Compound	Symmetry	Functional	Remark	Mixing energy relative to CsNaMg2P2 and CsNaMg2As2 in the P4mm structure [meV per atom]
ordered Cs0.5Na0.5MgAs0.75P0.25	I4mm	HSE06 hybrid DFT	doubtful: it includes the strain energy of another functional's geometry	6.097